DFT results

LAK on r²SCAN geometries run on SiC (polytype 4H, P63mc) with 7.6×10²⁰ cm⁻³ of Ti impurities at 1.56% occupancy of the C sublattice, neutral dopant in a periodic supercell, quasi-cubic site with 4 Si neighbors, undoped r2SCAN lattice parameters, Cs site symmetry, without SOC (remark: not checked against measurements) finished: calculated mean energy of the lowest Ti d level in the gap (above the valence band edge) = 1.13 eV, calculated bottom of the lowest Ti d level in the gap (above the valence band edge) = 1.00 eV, calculated top of the lowest Ti d level in the gap (above the valence band edge) = 1.27 eV, filling of the lowest Ti d level in the gap = 100 %, share on Ti of the lowest Ti d level in the gap = 45 %